Simulation summary

Crystal; Case; Functional; Calculated largest gap near EF [eV]; Calculated electronic gap between occupied and empty levels [eV]
WSSe; 2D sheet; DFT-HSE06; 2.103; 2.103